Simulation summary

With a photodiode's simulation (drift-diffusion, with HSE06's gap and AMSET on r2SCAN's bands), we obtain for Se8S in C2, monoclinic (wavelength: 580, thickness: 500, diameter: 5, bias: 0, gap: HSE06, bands: semilocal) a saturation current density of 5565.4 A/cm².

With a photodiode's simulation (drift-diffusion, with HSE06's gap and AMSET on r2SCAN's bands), we obtain for CdZn5Se3S3 in P1 a saturation current density of 7441.3 A/cm² and a quantum efficiency at 405 nm of 94 %.